Crystal & System & Functional & Remark & Result \\
\hline
bare Si(100) p(2×2) surface with tilted dimers & C atom (bonded to N and 3 C; C-N 1.48 Å, C-C 1.52 to 1.53 Å) of intact adsorbed SiH2(NHtBu)2, coverage 0.42 per nm² & PBEsol ΔSCF on r2SCAN+rVV10 geometries & its lab check passed, but had no case like this; at best metastable, as a reacted form is lower & core-level C 1s binding energy (from the vacuum level of the adsorbate-free surface, calibrated to one measured line) 291.40 eV \\
CaMgSi$_{2}$O$_{6}$ (amorphous) & one N2 molecule, at one cell's bottleneck, in a ring of 2 Ca, 1 Mg, 3 Si and 6 O atoms, centred 1.46 Å from the nearest atom of the undisturbed glass, closest contact N to O 2.38 Å & r2SCAN+rVV10 & a learned potential made the glass; bonds of the glass change; a lower path may be missing & length of the hop over the barrier 4.4 Å; largest net move of an atom of the glass in the hop over the barrier 1.1 Å; barrier of that single hop from its shallower side (at coarser settings) 0.38 eV; barrier of that single hop from its deeper side (at coarser settings) 1.99 eV \\
a free-standing (211) film of 5 cation layers cut from antipolar orthorhombic (Pbca) Hf0.5Zr0.5O2 & indexed on a 10.0 × 5.2 × 5.1 Å cell, Hf and Zr in alternate planes, at -3% biaxial strain, bare & r2SCAN+rVV10 & not checked against measurements; the k-mesh can miss a band edge & electron affinity (from the bulk band edge, face with the higher vacuum level) 3.19 eV; electron affinity (from the bulk band edge, face with the lower vacuum level) 2.52 eV \\
amorphous carbon-doped silicon oxide (SiCOH) with a methyl/Si molar ratio of unity (represented by Si$_{22}$C$_{22}$O$_{33}$H$_{66}$) & one Kr atom, at one cell's bottleneck, centred 1.63 Å from the nearest atom of the undisturbed glass, closest contact Kr to H 2.71 Å & PBE0-D3(BJ) on r2SCAN+rVV10 geometries & not checked against measurements; the glass is a bond-switching model & barrier to permeation (highest point of the easiest path through the glass, relative to the free gas) 0.20 eV; barrier to diffusion (highest point of the easiest path through the glass, relative to the lowest site) 0.40 eV \\
hydroxylated (001) face of monoclinic-phase HfO$_{2}$ bearing 7.6 bridging OH groups per square nanometer & Cl atom (in AlCl2; bonded to Al) of reacted AlCl3 (split into AlCl2 (on Hf and O) and Cl (on Hf)), coverage 0.95 per nm² & PBEsol ΔSCF on r2SCAN+rVV10 geometries & its lab check passed, but had no case like this; other products may be lower & core-level Cl 2p3/2 binding energy (from the vacuum level of the adsorbate-free surface, calibrated to one measured line) 203.53 eV \\
layered hexagonal (held flat) ZnO with Y on 8.33% of the cation sites and compensating vacancies on 4.17% of the cation sites & stress-free, one quasi-random Zn42Y4O48 cell & HSE06 on r2SCAN+rVV10 geometries & not checked against measurements & highest filled level relative to the wurtzite phase's (aligned at the anions) -0.01 eV; lowest empty level relative to the wurtzite phase's (aligned at the anions) 0.00 eV \\
InMe3 adsorbed on α-cristobalite SiO2(101) with 4.9 Si-H per nm² & coverage 0.61 per nm², intact & r2SCAN+rVV10 & not checked against measurements & adsorption energy (negative if bound) -0.56 eV \\
non-crystalline Al$_{2}$O$_{3}$ on (001)-oriented In$_{2}$O$_{3}$ in the bixbyite structure & O atom (bonded to 1 H at 0.98 Å and 2 Al at 1.84 to 1.90 Å; bonded to the added H; 1.7 Å into the amorphous Al2O3 from the interface) at W on In's site with added H (charge +3; spin moment 1 μB; at the interface) in a stack & HSE06 ΔSCF & atoms' shifts narrowly missed their lab check; one small model of the interface; the mean of any spin-split line; includes a wider rearrangement of the stack; includes this model's interface dipole & core-level O 1s binding-energy shift (relative to the mean line inside the bixbyite In2O3 without the defect) 3.54 eV \\